Calculated properties

- Y3ZnGa2 in P-3m1, (10-10) surface, 12.9 Å film: MS-B86bl (remark: doubtful: it includes the strain energy of another functional's geometry) surface energy 1.19 J/m²
- Hf2Te (100) in C2/m, No. 12, 7.5 Å film: PBEsol surface energy 0.96 J/m²
- NbWMo4 in Cmm2, (100) surface, 9.5 Å film: r²SCAN surface energy 3.50 J/m²
- RuCoNi (100) in C2/m, No. 12, 5.2 Å film: HSE06 (remark: doubtful: it includes the strain energy of another functional's geometry) surface energy 1.86 J/m²
- Ru2CoNi2Al3 in R3m, (11-20) surface, 8.2 Å film: BLYP (remark: doubtful: it includes the strain energy of another functional's geometry) surface energy 1.50 J/m²
- ordered Cd0.8Zn0.2Te (100) in I-4, No. 82, 5.1 Å film: LDA (remark: doubtful: it includes the strain energy of another functional's geometry) surface energy 0.48 J/m²
- MnFe2B in I-4, (110) surface, 11.8 Å film: r²SCAN surface energy 2.09 J/m²
- TiGe (001) in Cmcm, No. 63, 16.5 Å film: MACE-MPA-0 (machine-learned potential) surface energy 1.58 J/m²
- ZrTa2WC4 (11-20) in R3m, No. 160, 7.9 Å film: MACE-MPA-0 (machine-learned potential) surface energy 2.58 J/m²
- Sr2NiO3Cl in P4/nmm, (100) surface, 9.5 Å film: HISS (remark: doubtful: it includes the strain energy of another functional's geometry) surface energy 0.82 J/m²
- AgCu4Al2 (100) in I4/mmm, No. 139, 4.5 Å film: r²SCAN surface energy 1.64 J/m²
- Cd2ZnS2Te (11-20) in P3m1, No. 156, 10.4 Å film: PBEsol+D3(BJ) (remark: doubtful: it includes the strain energy of another functional's geometry) surface energy 0.42 J/m²